Computed values

crystal; system; functional; remark; result
N2 adsorbed on bare NiSi(010), in the setting Pnma, whose b is the shortest axis; coverage 0.89 per nm², intact; r2SCAN+rVV10; "the thin slab distorts; the surface is metastable, as it has a lower form"; "net Bader charge of the adsorbate -0.17 e; adsorption-induced work function change -0.07 eV"
reaction MoHCp(CO)3* → MoHCp(CO)2* + CO* on Mo(110); -; optB88-vdW//rev-vdW-DF2; "the same calculation in rev-vdW-DF2 missed its lab check; it probably has a faster way to split"; "transition-state energy relative to the adsorbed reactant 0.02 eV; ETS − E(gas-phase reactant) -5.22 eV"
the reaction AlH(N(CH3)2)2* → AlH(N(CH3)2)* + N(CH3)2* on Al-terminated θ-CuAl2(001); -; rev-vdW-DF2; this method puts whole depositions too far uphill; ΔrE for separately adsorbed species 0.26 eV
magnesium-doped HfO2 in the polar Pca2_1 phase, Mg on 3.12% of cation sites with compensating V_O on 1.56% of O sites; (001) film, equibiaxial strain 0%, one SQS realization, cell contents Hf31MgO63; DFT (r2SCAN); not checked against measurements; computed band gap (counting any defect levels) 4.28 eV
amorphous ternary oxide containing gallium and zinc in a mole ratio of 1 to 5; "O atom (bonded to 4 Zn; 2.74 Å from the defect) at interstitial H (charge +1; as a hydroxyl; nearest metals Zn at 2.4 Å, Zn at 2.4 Å, Zn at 2.6 Å, Zn at 2.8 Å and Zn at 2.8 Å)"; LAK on r2SCAN geometries; "such values missed their lab check; a learned potential made the glass; includes a lasting rearrangement of the glass"; nuclear quadrupole coupling constant C_Q of ¹⁷O 2.28 MHz
elementary step CCN* + * → C2* + N* on RuAl(100) with Al termination; -; rev-vdW-DF2; "this method missed its lab check; a much lower path may exist"; transition-state energy relative to the adsorbed reactant 2.38 eV
the gas-phase dissociative electron attachment e⁻ + CuCl(CO) → Cu(CO)⁻ (as loosely held pieces) + Cl; -; r2SCAN-D4//ωB97X-D3(BJ); "not checked against measurements; a ground state's spin is unsure"; thermochemical threshold Eth(0 K) 4.65 eV
elementary step Al(N(CH3)2)F2* ⟶ AlF2* + N(CH3)2* on Al/Ni-terminated NiAl(110); -; harmonic transition-state theory on r2SCAN+rVV10//rev-vdW-DF2; the same calculation in rev-vdW-DF2 missed its lab check on barriers; "log10(kf/s⁻¹) at 200 °C 2.2; log10(kf/s⁻¹) at 300 °C 4.2; log10(kf/s⁻¹) at 400 °C 5.6; log10 kb (s⁻¹ per site, unit coverages) at 300 °C 11.1; log10 of the reaction probability per gas-surface collision at 300 °C 0.0"
regular Ge-Ge bond near the Ge(001)/GeO2 interface (nitrided GeO2); 1.1 Å into the Ge from interface 2, total charge 0, reaction: among the atoms of Ge-Ge + HF, a step that breaks Ge-Ge and F-H and forms Ge-H, Ge-H and Ge-F; DFT (r2SCAN); "one path at one site in one model; a more direct path may be much lower; not checked against measurements"; "activation energy of the forward reaction 1.71 eV; Ea,rev 1.15 eV"
elementary reaction SiH2I2* → SiHI2* + H* on Si-terminated MoSi2(112) (tetragonal phase) at a preadsorbed Si coverage of 16.9 nm⁻²; supercell area of 1.24 nm²; rev-vdW-DF2; "this method missed its lab check on clean surfaces' barriers; the layer has a lower arrangement that the search missed; the surface itself rearranges; counts from the reactant's rearranged layer; a lower path, on which other bonds change too, may exist; the clean surface was searched harder than the layer"; ΔETS relative to the clean surface (gas-phase reference for both) -0.01 eV
amorphous InGaZnO4 generated with a cooling rate of 270 K/ps; "Zn atom (bonded to 4 O; 3.89 Å from the defect) at an O vacancy holding one H (charge -1; as H on metal; the missing O was bonded to 2 In, 1 Ga and 1 Zn; nearest metals Ga at 1.8 Å, Zn at 1.9 Å, In at 2.3 Å, In at 3.5 Å and In at 3.6 Å)"; LAK on r2SCAN geometries; "such values missed their lab check; a learned potential made the glass; metals trap two of the electrons, and in HSE06 such forms are almost never as stable as charge +1; includes a lasting rearrangement of the glass"; ⁶⁷Zn quadrupolar coupling constant C_Q 20.6 MHz
hydroxylated m-HfO2(001) at a bridging OH coverage of 7.6 nm⁻²; "C atom (in C2H3O2; bonded to 2 O and C) of reacted acetic acid (split into C2H3O2 (on Hf) and H (on O)), adsorbate coverage of 0.95 per nm²"; r2SCAN ΔSCF on r2SCAN+rVV10 geometries; "its lab check passed, but had no case like this; other products may be lower; less sure, as electrons probably drifted into a level that the hole pulls down"; C 1s XPS peak position on a binding-energy scale zeroed at the adsorbate-free surface's vacuum level and calibrated with one measured line 293.61 eV